Computed values

Sc-substituted β-Ga2O3 (C2/m, Sc on Ga sites, Sc/(Sc+Ga) = 4.17 at.%, 1.6×10²¹ cm⁻³), neutral impurity under periodic boundary conditions, site surrounded by 6 O, site-symmetry group m (Cs), cell held at the undoped r2SCAN lattice, without spin-orbit coupling by TASK on r2SCAN geometries (remark: not checked against measurements) → mean energy of the Sc d level in the conduction band (above the valence band edge) 6.63 eV, bottom of the Sc d level in the conduction band (above the valence band edge) 6.33 eV, top of the Sc d level in the conduction band (above the valence band edge) 6.89 eV, filling of the Sc d level in the conduction band 0.0 %, share on Sc of the Sc d level in the conduction band 72 %
scandium-doped β-Ga2O3 (C2/m) at a doping level of 6.3×10²⁰ cm⁻³ (1.67% of the gallium sites), ordered array of neutral impurities, 6 nearest-neighbor O, pure host's r2SCAN lattice, spin-orbit coupling neglected by r2SCAN (remark: not checked against measurements) → mean energy of the Sc d level in the conduction band (above the valence band edge) 5.86 eV, bottom of the Sc d level in the conduction band (above the valence band edge) 5.63 eV, top of the Sc d level in the conduction band (above the valence band edge) 6.10 eV, filling of the Sc d level in the conduction band 0.0 %, share on Sc of the Sc d level in the conduction band 56 %